compound & symmetry & theory & volume [Å³ per atom] \\
\hline
TaNiAl & Imma & HSE06 hybrid DFT & 13.8 \\
FeCo2Zn & Fm-3m & r2SCAN meta-GGA & 11.4 \\